DFT results

| Compound | Space group | expt. | Method | Remark | Result |
|---|---|---|---|---|---|
| Fe6CoNi | P4/mmm | - | PET-OMat-S (machine-learned potential) | - | c44 111.8 GPa; Poisson's ratio (Voigt–Reuss–Hill average) 0.297; longitudinal acoustic velocity (polycrystalline average) 5.707 km/s; isotropic aggregate V_S 3.068 km/s; θ_D^el 451.4 K |
| Cd2HgSeTe2 | I-4m2 | - | PBEsol+D3(BJ) | - | c44 19.23 GPa; Poisson's ratio (Voigt–Reuss–Hill average) 0.382; longitudinal acoustic velocity (polycrystalline average) 3.235 km/s; isotropic aggregate V_S 1.413 km/s; θ_D^el 149.9 K |
| NbTiC | P3m1 | - | SevenNet-0 (machine-learned potential) | - | c44 41.76 GPa; Poisson's ratio (Voigt–Reuss–Hill average) 0.325; longitudinal acoustic velocity (polycrystalline average) 6.473 km/s; isotropic aggregate V_S 3.295 km/s; θ_D^el 459.4 K |
| In3Te2S | P-3m1 | - | SevenNet-l3i5 (machine-learned potential) | - | c44 20.05 GPa; Poisson's ratio (Voigt–Reuss–Hill average) 0.337; longitudinal acoustic velocity (polycrystalline average) 3.220 km/s; isotropic aggregate V_S 1.598 km/s; θ_D^el 175.8 K |
| ordered Sc0.5In0.25Al0.25N | R3m | - | PET-MAD-S 1.6 (machine-learned potential) | - | c44 131.1 GPa; Poisson's ratio (Voigt–Reuss–Hill average) 0.230; longitudinal acoustic velocity (polycrystalline average) 8.540 km/s; isotropic aggregate V_S 5.056 km/s; θ_D^el 753.5 K |
| face-centered cubic Pt | - | C44 = 76.5 GPa (fcc) | GGA-PBE | - | c44 67.09 GPa |
| FeHI | P63/mmc | - | SevenNet-0 (machine-learned potential) | not the ground state; doubtful: it relaxed to a cell whose proportions differ from the given one's by over 8% | c44 16.60 GPa |
| rock-salt BiY | Fm-3m | - | optB86b-vdW | - | c44 19.73 GPa; Poisson's ratio (Voigt–Reuss–Hill average) 0.264; longitudinal acoustic velocity (polycrystalline average) 3.555 km/s; isotropic aggregate V_S 2.014 km/s; θ_D^el 212.3 K |